Computed values

[PET-MAD-S 1.6 (machine-learned potential)] IrIn2 in I4/mcm, (100) surface, 12.8 Å film: surface energy per unit area = 1.15 J/m2
[HSE06] (11-20) Cd3Hg2STe4 surface in R3m, 6.8 Å film: ionization potential (IP) = 5.67 eV